Simulation summary

compound, space group, case, theory, remark, computed band gap [eV]
Ta2PtS6, C2/m, "freestanding sheet, 1 layer", HSE06+D3(BJ), -, 0.00
NiPt2Fe3, C2/m, "(100) slab, 19.2 Å film", PBEsol, -, 0.00
Ag3Au8, C2/m, "(100) slab, 13.2 Å film", HISS, -, 0.00
ZnScY2, P4mm, "(110) slab, 12.1 Å film", r2SCAN+SOC, -, 0.00
ordered ZrPtGe0.5Si0.5, R3m, -, PBE0, -, 2.34
ordered Sb2Se0.5Te2.5, Imm2, "(010) slab, 12.3 Å film", PBEsol, doubtful: the gap is so narrow that the bands may be crossed or inverted, 0.06
AlGa2Mg3, Ibam, "(010) slab, 21.3 Å film", r2SCAN+SOC, -, 0.00
Au3Nb2, I4/mmm, -, HSEsol, -, 0.00